Within r2SCAN meta-GGA, a dilute As solute in Ti8CN2 (C2/m) is found to have a ΔH_sol(As) of -0.24 eV, an As solution enthalpy at saturation of 2.72 eV and a volume change per As solute atom of 18.0 Å^3.

The (01-12) face of MoF3 (#167) was studied in r2SCAN meta-GGA, where its surface energy per unit area equals 0.78 J m-2.

BaBe(PO4)F (#9) was studied in r2SCAN+rVV10, where its calculated band-gap energy equals 7.10 eV.

Within r2SCAN meta-GGA, the (100) surface of CaPtAl3 (I4mm) is found to have a surface energy per unit area of 1.26 J m-2.